DFT results

We ran rev-vdW-DF2 on SiH3CH3 adsorbed on Si-terminated tetragonal MoSi2(112) precovered with 4.0 PF3 per nm² (1.24 nm² cell) (remark: the surface itself rearranges; the layer rearranges into a lower form than its reference; the layer has a lower arrangement that the search missed; the search may have missed a lower arrangement of the layer) and found that its shortest bond from adsorbate H to surface Si is 1.89 Å, its C-H bond length within the adsorbate is 1.10 Å, its C-Si bond length within the adsorbate is 1.86 Å and its longest Si-H bond length within the adsorbate is 1.56 Å.